According to PBEsol, tetragonal CrTi7 (space group I4/mmm) has a lowest optical phonon at the zone centre (negative if imaginary) of -58.37 cm⁻¹.
At the PET-OMat-S (machine-learned potential) level, monoclinic GaIn5As2Sb4 (space group Cm) shows a lowest optical phonon at the zone centre (negative if imaginary) of 31.30 cm⁻¹.